Calculated properties

| compound | symmetry | system | functional | remark | result |
|---|---|---|---|---|---|
| a parallel bilayer of MgCl2 midway between AbC AbC and AbC BcA stacking | - | sites lettered from the bottom, anions in capitals | LDA | not checked against measurements | stacking energy relative to AbC AbC 8.82 meV per unit cell; interlayer separation measured between the facing planes of atoms 3.082 angstrom |
| uncovered (110) face of tungsten | - | surface W atom (bonded to 10 W, and to Br of the adsorbate; level with the adsorbate-free surface's top heavy atom; one of 2 alike) beside intact adsorbed HBr, coverage 0.88 per nm² | r²SCAN ΔSCF on r²SCAN+rVV10 geometries | its lab check passed, but had no case like this; at best metastable, as a reacted form is lower | W 4f7/2 binding energy (referenced to the Fermi level, calibrated to one measured line) 31.22 eV; W 4f7/2 BE shift from the substrate signal -0.17 eV; initial-state W 4f7/2 chemical shift referenced to the substrate signal 0.00 eV; final-state (screening) contribution to the W 4f7/2 binding energy shift from the substrate line -0.17 eV |
| reaction Ru(chd)(CO)3* → Ru(CO)3* + chd* on Ru(10-15) precovered with 5.9 CO per nm² | - | 1.69 nm² cell, chd: 1,3-cyclohexadiene | RPBE//rev-vdW-DF2 | the barrier may be far too high, as the path may not begin at the reactant's lowest pose; DFT didn't follow the whole path | activation energy from the adsorbed reactant 2.07 eV |
| Q³ α-cristobalite SiO2(101) surface (4.9 SiOH nm⁻²) | - | band of the O-H stretch of hydrogen-bonded OH bonded to Hf (one mode per cell) at the reacting site before the step O-Hf(C5H5)(NMe2)(OH)* + H2O → O-Hf(C5H5)(OH)2* + HNMe2 (earlier: HfCp(NMe2)3 binds at O-H and loses NMe2 as HNMe2, then H2O replaces the grafted group's NMe2 with OH, releasing HNMe2), 1.6 nm² cell | PBEsol | not checked against measurements; rough, from few k-points | integrated IR absorption intensity per cell, summed over both in-plane polarisations 1200 km/mol |
| β-ZrF4(-111) | - | ligand transfer F* + AlCl2(CH3) → Cl* + AlFCl(CH3), which hands Cl to a top Zr atom (originally bonded to 6 F), 1.80 nm² cell | RPBE//r²SCAN+rVV10 | not checked against measurements | adsorption energy of the unreacted molecule (negative = exothermic) -0.09 eV; ΔEr from isolated reactants to desorbed products 0.12 eV; reaction energy before product desorption, relative to the separated reactants -0.23 eV; desorption energy of the volatile product 0.35 eV |
| rock-salt MgO | - | N–B defect pair (N_O–B_Mg), charge 0, Cs symmetry | RPBE at r²SCAN's lattice | - | bond length r(B–N) in the defect centre 1.418 angstrom |
| wurtzite-structure Zn0.67Mg0.33O with 16.7% of its cation sites occupied by Sr | - | stress-free, one quasi-random Zn24Mg16Sr8O48 cell, single domain | r²SCAN+rVV10 | this method missed its lab check | piezoelectric charge coefficient (d33) 20.2 pm/V; piezoelectric charge coefficient (d31) -9.7 pm/V; piezoelectric charge coefficient (d15) -17.0 pm/V; piezoelectric strain coefficient d33,f of a laterally clamped film, along c 9.02 pm/V |
| CTa2 | P-3m1 | Sn at the C position (Sn_C) | optB86b-vdW on r²SCAN geometries | not checked against measurements | solution energy of Sn relative to bulk Sn and diamond 9.13 eV |
| clean (10-10) facet of AlN | - | ordered monolayer of the thiol C11H24OS (R-SH → RS* + H*, R = 11-hydroxyundecyl, H* on a surface anion) | BEEF-vdW on rev-vdW-DF2 geometries | not checked against measurements; a small difference, which magnifies errors | incremental reaction energy per added molecule (2.59 → 3.24 nm⁻², negative if exothermic) -3.6 eV; incremental reaction energy per added molecule (3.24 → 4.32 nm⁻², negative if exothermic) -3.3 eV |
| one adsorbed zinc atom at a step with a triangular microfacet (B type) on the (111) surface of aluminum | - | - | transition-state theory on r²SCAN+rVV10 | this method missed its lab check on barriers; only a scale, as the barrier is under 3 kT | Γ_hop per path on the terrace at 250 °C 2.1e+11 s⁻¹; Γ_hop per path on the terrace at 400 °C 3.4e+11 s⁻¹ |
| Cl_ad on CoSi(100) (mixed Co/Si termination) | - | 1.3 Cl atoms/nm², most stable site | rev-vdW-DF2 | - | Cl vibrational frequency (lowest of three modes, frozen lattice) 90 cm^-1; median of the three chlorine vibration frequencies in the rigid-lattice approximation 120 cm^-1; largest of the three chlorine vibration frequencies in the rigid-lattice approximation 247 cm^-1 |
| diamond (C) | - | H–S defect pair (H_i–S_C), net spin 0 μB at charge +1 and 1 μB at charge 0 | HSE06 + one-dimensional multiphonon theory | the carrier changes its orbital on the way; from an extrapolated curve; other routes probably dominate; such values missed their lab check badly, and real capture can be far faster | electron-capture cross section of the +1 charge state at 300 K, direct multiphonon process 4.2e-17 cm²; electron-capture cross section of the +1 charge state at 150 K, direct multiphonon process 4.9e-17 cm²; electron-capture cross section of the +1 charge state at 450 K, direct multiphonon process 6.6e-17 cm²; direct multiphonon rate coefficient for electron capture at T = 300 K into the defect with initial charge q = +1 7.1e-10 cm³/s; thermal activation energy of σn near 300 K, electron capture at q = +1 0.02 eV |
| NTa2 | P-31m | Cr hopping between interstitial positions | r2SCAN | not checked against measurements | migration energy in the (001) plane 0.94 eV; migration energy for three-dimensional diffusion 1.01 eV; formation energy of the highest transition state for Cr migration, referenced to bulk Cr 7.45 eV; true interstitial energy above the ground-state configuration on a host lattice site 0.14 eV; direct interstitial hopping barrier (no intermediate substitutional configuration) 0.80 eV |
| amorphous indium-gallium oxide (3:1 In:Ga) | - | O atom (bonded to 2 In and 1 Ga at 1.82 to 2.14 Å), defect-free, quenched sample 8 | r2SCAN | such values missed their lab check; a learned potential made the glass | ¹⁷O quadrupolar coupling constant C_Q 5.69 MHz; asymmetry parameter η of the electric field gradient tensor 0.53 |
| wurtzite GaN | P6_3mc | Be–Fe defect pair (Be_i–Fe_Ga), in its lowest form at each charge | DD-r²SCAN | not checked against measurements | defect relaxation volume in charge state +2 at EF = E_VBM 7.9 Å3; V_rel (q = +2, EF = CBM) 20.0 Å3; slope of defect formation energy vs. (001) biaxial tensile strain, charge state +2, Fermi level at VBM -166 meV/%; rate of change of the formation energy with uniaxial-stress tensile strain along [100], q = +2, Fermi energy at the valence band edge, lowest value over orientations -61 meV/%; formation energy change per unit tensile strain under [100] uniaxial stress, highest value over orientations, q = +2, EF at the valence band maximum -47 meV/% |
| Be/Si co-substituted wurtzite GaN with cation-site fractions of 16.7% Be and 16.7% Si | - | stress-free, one quasi-random Ga32Be8Si8N48 cell, lowest unconstrained path found for polarization reversal in 48 formula units | r²SCAN+rVV10 | not checked against measurements | polarization switching barrier 104.0 meV per formula unit |
| hydroxyl-covered α-Al2O3(1-102) bearing 4.1 bridging and 4.1 terminal OH per nm² | - | C atom (bonded to H, N and C; one of 2 alike) of intact adsorbed pyridine, coverage 0.82 per nm² | HSE06 ΔSCF on r²SCAN+rVV10 geometries | - | C 1s BE (vs. E_vac of the adsorbate-free surface, one-point calibration to experiment) 290.81 eV |
| fluorite CaF2 | - | vacancy–Y defect pair (V_F–Y_Ca), in its lowest form at each charge | HSE06 | not checked against measurements | defect relaxation volume in charge state -1 at EF = E_VBM 9.6 Å3; V_rel (q = -1, EF = CBM) -2.6 Å3 |
| one Ga atom on free-standing monolayer 1H-TaS2 with O in place of one S of the upper face | - | where it lands from above, in a periodic sheet of 48 atoms | rev-vdW-DF2 | - | adatom-side work function 5.68 eV |
| reaction Rh(CH3C(O)CHC(CH2)O)(acac)2* → Rh(acac)2* + CH3C(O)CHC(CH2)O* on Rh(111) precovered with 23.5 B per nm² | - | 1.57 nm² cell, acac: acetylacetonate | r²SCAN+rVV10//rev-vdW-DF2 | the same calculation in rev-vdW-DF2 missed its lab check on clean surfaces' barriers; the layer has a lower arrangement that the search missed; the surface itself rearranges; the energy of spin polarization is rev-vdW-DF2's; counts from the reactant's rearranged layer; the search may have missed a lower arrangement of the layer; the slab's lower magnetic state isn't used; it binds differently on the clean surface; the clean surface's cell may differ in width | difference in gas-referenced transition-state energy between the covered and clean surfaces (covered − clean) -0.57 eV |
| amorphous In-Ga oxide (In:Ga = 2:1) | - | O atom (bonded to 1 In and 2 Ga; 2.71 Å from the defect) at interstitial H (charge -1; as a hydroxyl; nearest metals In at 2.6 Å, In at 2.6 Å, In at 2.6 Å, Ga at 2.8 Å and In at 2.9 Å) | r2SCAN | such values missed their lab check; a learned potential made the glass; it may ionize in a larger cell; metals trap two of the electrons, and in HSE06 such forms are almost never as stable as charge +1 | ¹⁷O quadrupolar coupling constant C_Q 4.58 MHz; asymmetry parameter η of the electric field gradient tensor 0.51 |
| single Cl adatom on one-layer WS2 | - | - | r²SCAN+rVV10 | this method missed its lab check on barriers | Ea for hopping along the fast-diffusion direction 0.226 eV |
| defect complex of an oxygen vacancy and an added sulfur atom near the a-Al2O3/a-InGaZnO4 heterointerface | - | 0.7 Å into the amorphous InGaZnO4 from interface 2 | r2SCAN | one site in one model; a metastable level in HSE06; the glass itself may hold the carrier; the passivant doesn't stay bonded at the defect; includes a wider rearrangement of the stack; an unsure charge correction; its depth differs with its charge; the same calculation in HSE06 missed its lab check | Et − Ev (+5/+4), a-InGaZnO4 0.89 eV |
| B-Nb2O5 | - | interstitial W (W_i) | r²SCAN with HSE06 band edges | a lower state may be missing; spin-orbit coupling matters here, and is left out; less sure for a partly filled d or f shell; the host's gap is unsure; the guest may have taken a host atom's site | (4+/2+) charge transition level above the VBM 3.18 eV; (4+/2+) charge transition level below the CBM 0.88 eV |
| Si(100)-p(2×2) buckled-dimer surface, adsorbate-free | - | reaction Si(OEt)4 → Si(OEt)3* + OEt* (dissociative adsorption), 1.18 nm² cell | r²SCAN+rVV10 | - | Si···Si distance at the TS (bond formation) 2.59 angstrom; TS bond length of the new O-Si bond 1.76 angstrom; TS bond length of the scissile Si-O bond 1.90 angstrom |
| monoclinic HfO2 | - | Li–Sr defect pair (Li_i–Sr_Hf), net spin 0 μB at charge +1 and 1 μB at charge 0 | DD-r²SCAN | one charge is never the lowest (negative U); one vibration describes it poorly; from an extrapolated curve; such values missed their lab check | Huang–Rhys factor in charge state +1, starting from the geometry of charge state 0 43 |
| Cl-substituted rutile GeO2 (P42/mnm) ([Cl] = 1.5×10²¹ cm⁻³, 2.08% of O sites) | - | periodic array of neutral dopants, at the undoped r2SCAN lattice, no spin-orbit coupling | r2SCAN | the same calculation in HSE06 missed its lab check | calculated change in Eg with doping (host-like valence edge to host-like conduction edge) -0.009 eV |
| the aqueous cleavage of the Si-N bond of Si(CH2SiH3)(OH)2-NHSiH3 (a cluster model of SiCN) by H3PO4 with H3O⁺ | - | 3 further explicit waters, etchant at 1 mol/L, its parts already together, associative path | B3LYP-D4/C-PCM | this method missed its lab check; ωB97M-V's Si-N barriers are far below those from measured etch rates | increase in Gibbs energy at 25 °C across the pair of points setting the barrier in ωB97M-V 31.3 kJ/mol |
| H loss from cyclo[CH(CH3)CH2CH2CH2CH2]* to the surface, giving cyclo[C(CH3)CH2CH2CH2CH2]* + H*, on Ir(100) | - | - | harmonic transition-state theory on optB88-vdW//rev-vdW-DF2 | the same calculation in rev-vdW-DF2 missed its lab check on barriers | 200 °C forward rate constant, log10(k/s⁻¹) 6.2; 300 °C forward rate constant, log10(k/s⁻¹) 7.3; 400 °C forward rate constant, log10(k/s⁻¹) 8.1; base-10 logarithm of the per-site reverse rate constant in s⁻¹ at 300 °C and unit coverages 5.6; log₁₀ of the surface reaction probability per collision from the gas phase at 300 °C -1.2 |
| a-Ta2O5 (4.7 OH/nm²) | - | surface Ta atom (bonded to 5 O, and to N of the adsorbate; 3.8 Å below the adsorbate-free surface's top heavy atom) beside intact adsorbed aniline, coverage 0.79 per nm² | r²SCAN ΔSCF on r²SCAN+rVV10 geometries | its lab check passed, but had no case like this; one small patch, and a learned potential made the glass; the surface is metastable, as it has a lower form; its calibration, in a metal, may not carry over; less sure for a transition metal in a compound | Ta 4f7/2 BE (vs. E_vac of the adsorbate-free surface, one-point calibration to experiment) 30.78 eV |
| thermal ALD of CoSi2 on Si-terminated CoSi2(111) using Co(CO)3(NO), SiHCl3 and H2 in sequence | - | doses: 10 Pa for 2 s then 100 Pa for 10 s then 100 Pa for 10 s, with 5 s purges | a mean-field microkinetic model on rev-vdW-DF2 (worse than guessing on published processes) | this model missed its lab check; the model has no sink for the precursor's carbon, so any that stays limits growth; some by-products' volatility is assumed; saturation is unsure, as dense layers rebuild the surface; self-limited growth, off the film's composition | net Si growth per cycle at 400 °C 0.53 atoms/nm² |
| zinc-blende BP | F-43m | Ca on B's site | HSE06 | not converged with the cell's size; not checked against measurements | (+/0) charge transition level above the VBM 0.86 eV; (+/0) charge transition level below the CBM 1.10 eV |